First-principles data

SiH3* on TiSi2(131) (C54 phase, Si/Ti termination, cell with a < b < c) by rev-vdW-DF2 -> minimum Si-Si bond length between adsorbate and surface 2.49 Å, minimum adsorbate–surface Si–Ti distance 2.75 Å, minimum adsorbate–surface H–Ti distance 1.91 Å, longest intra-adsorbate Si-H bond length 1.68 Å
SiH3SiH2SiH2 adsorbed on Si-terminated tetragonal MoSi2(112) by rev-vdW-DF2 -> minimum Si-Si bond length between adsorbate and surface 2.35 Å, adsorbate Si–H bond length 1.50 Å, Si–Si bond length in the adsorbate 2.35 Å
SiH adsorbed on the Si-terminated CoSi2(111) surface by rev-vdW-DF2 -> minimum Si-Si bond length between adsorbate and surface 2.47 Å, minimum adsorbate–surface Si–Co distance 2.50 Å, adsorbate Si–H bond length 1.49 Å
atomic Si adsorbed on Co/Si-terminated CoSi(100) by rev-vdW-DF2 -> minimum Si-Si bond length between adsorbate and surface 2.38 Å, minimum adsorbate–surface Si–Co distance 2.39 Å
SiClI adsorbed on Si-terminated ZrSi2(021) (axes c < a < b) by rev-vdW-DF2 -> minimum Si-Si bond length between adsorbate and surface 2.39 Å, minimum adsorbate–surface Si–Zr distance 3.30 Å, adsorbate Cl–Si bond length 2.10 Å, adsorbate Si–I bond length 2.54 Å
SiCl2 adsorbed on Si-terminated PtSi(011) (axes b < a < c) by rev-vdW-DF2 -> minimum Si-Si bond length between adsorbate and surface 2.45 Å, minimum adsorbate–surface Si–Pt distance 2.46 Å, longest intra-adsorbate Cl-Si bond length 2.10 Å
SiCl_ad on the mixed Ni–Si termination of NiSi(111) already covered by Si adatoms at an areal density of 13.0 nm⁻², cell cross-section 1.16 nm^2 by rev-vdW-DF2 -> minimum Si-Si bond length between adsorbate and surface 2.34 Å, adsorbate Si–Cl bond length 2.08 Å
SiH2I adsorbed on Si-terminated NiSi2(111) by rev-vdW-DF2 -> minimum Si-Si bond length between adsorbate and surface 2.33 Å, adsorbate Si–H bond length 1.50 Å, adsorbate Si–I bond length 2.49 Å
SiH3SiH2 on tetragonal WSi2(112) with Si termination by rev-vdW-DF2 -> minimum Si-Si bond length between adsorbate and surface 2.35 Å, adsorbate Si–H bond length 1.50 Å, Si–Si bond length in the adsorbate 2.35 Å
SiH2SiH2 adsorbed on Si-terminated HfSi(210) (axes b < c < a) by rev-vdW-DF2 -> minimum Si-Si bond length between adsorbate and surface 2.37 Å, minimum adsorbate–surface Si–Hf distance 2.70 Å, minimum adsorbate–surface H–Hf distance 2.11 Å, longest intra-adsorbate Si-H bond length 1.60 Å, Si–Si bond length in the adsorbate 2.56 Å
SiF3 adsorbed on Mo(110) precovered with 14.3 Si per nm², 1.12 nm² cell by rev-vdW-DF2 -> minimum Si-Si bond length between adsorbate and surface 2.34 Å, longest intra-adsorbate F-Si bond length 1.60 Å
SiCl on Si/Ru(0001) at an Si precoverage of 15.7 atoms/nm², cell cross-section 1.02 nm^2 by rev-vdW-DF2 (remark: the layer is metastable) -> minimum Si-Si bond length between adsorbate and surface 2.33 Å, adsorbate Si–Cl bond length 2.06 Å
SiI adsorbed on the Si-terminated Mo3Si(110) surface by rev-vdW-DF2 -> minimum Si-Si bond length between adsorbate and surface 2.49 Å, minimum adsorbate–surface Si–Mo distance 2.50 Å, adsorbate Si–I bond length 2.46 Å
SiF2CH3 adsorbed on the Si-terminated TaSi2(10-12) surface by rev-vdW-DF2 -> minimum Si-Si bond length between adsorbate and surface 2.37 Å, adsorbate C–H bond length 1.10 Å, adsorbate C–Si bond length 1.85 Å, longest intra-adsorbate Si-F bond length 1.62 Å
SiHOCH3 adsorbed on the Si-terminated NbSi2(10-12) surface by rev-vdW-DF2 (remark: the surface itself rearranges) -> minimum Si-Si bond length between adsorbate and surface 2.50 Å, minimum adsorbate–surface Si–Nb distance 2.56 Å, minimum adsorbate–surface H–Nb distance 1.97 Å, adsorbate C–H bond length 1.10 Å, adsorbate C–O bond length 1.43 Å, adsorbate O–Si bond length 1.64 Å
SiCl on Si/Rh(111) at an Si precoverage of 15.9 atoms/nm², cell cross-section 1.01 nm^2 by rev-vdW-DF2 -> minimum Si-Si bond length between adsorbate and surface 2.34 Å, adsorbate Si–Cl bond length 2.07 Å